DFT results

[AM05] hcp vanadium metal (remark: doubtful): avg. Fermi velocity v_F = 3.338 10⁵ m/s